Computed values

At the HISS level, an O vacancy near the interface of nitrided SiO2 on 4H-SiC(11-20) (a-SiO2 side, 0.6 Å from interface 1, site with 2 Si nearest neighbors) (remark: one site in one model; shallow levels aren't counted) shows a stable charge with the Fermi level at the VBM of 4H-SiC of 2 e and a stable charge with the Fermi level at the CBM of 4H-SiC of 0.00 e.